DFT results

- Ba2LuAgO4 (#123), in the unit cell of Ba2ScAgO4: DFT-HSE06 (remark: without LO-TO splitting) highest Γ-point phonon frequency 703 1/cm
- Y2FeZnO6 (#148), in the unit cell of La2FeZnO6: DFT-r2SCAN (remark: doubtful; without LO-TO splitting) highest Γ-point phonon frequency 594 1/cm
- Cd4S3Se (#25): PET-MAD-S 1.6 (machine-learned potential) (remark: without LO-TO splitting) highest Γ-point phonon frequency 290 1/cm
- TiSiC2 (#160), ε_biax = -1% in the (0001) plane: DFT-r2SCAN (remark: without LO-TO splitting) highest Γ-point phonon frequency 836 1/cm
- Sc4Al3GaO12 (#2): SevenNet-0 (machine-learned potential) (remark: without LO-TO splitting) highest Γ-point phonon frequency 686 1/cm
- Zr2Cd (#194): DFT-PBEsol (remark: without LO-TO splitting) highest Γ-point phonon frequency 180 1/cm
- Pt4NbV3 (#139): DFT-r2SCAN (remark: without LO-TO splitting) highest Γ-point phonon frequency 263 1/cm
- Ga3AlSbAs3 (#25): PET-OMAD-S (machine-learned potential) (remark: without LO-TO splitting) highest Γ-point phonon frequency 335 1/cm
- CuAuCdGeS3Te (#1), 4 GPa: DFT-HSE06 (remark: without LO-TO splitting) highest Γ-point phonon frequency 400 1/cm
- Ge2MnSe4 (#166), 3 GPa: r2SCAN+rVV10 (remark: without LO-TO splitting) highest Γ-point phonon frequency 267 1/cm
- Ti2SSe2Te (#156): r2SCAN+rVV10 (remark: without LO-TO splitting) highest Γ-point phonon frequency 356 1/cm
- A15 Mo3Ir, uniaxial [111] strain of +2%, laterally clamped: PET-OMat-S (machine-learned potential) (remark: without LO-TO splitting) highest Γ-point phonon frequency 249 1/cm
- CuPt4 (#87), (001)-plane biaxial strain: +1.6%, cell clamped out of plane: DFT-HSE06 (remark: without LO-TO splitting) highest Γ-point phonon frequency 173 1/cm
- Ti2SiMoC4 (P3m1): PET-OMat-S (machine-learned potential) (remark: without LO-TO splitting) highest Γ-point phonon frequency 721 1/cm
- GaAlO3 (#11), in the unit cell of ScAlO3: DFT-PBEsol (remark: without LO-TO splitting) highest Γ-point phonon frequency 728 1/cm
- Mg6Ir2Au (P-3m1): DFT-PBEsol (remark: without LO-TO splitting) highest Γ-point phonon frequency 336 1/cm